DFT results

1. Nb3W4(10-11) surface in R-3m, 7.7 Å film: PBEsol electron work function 4.27 eV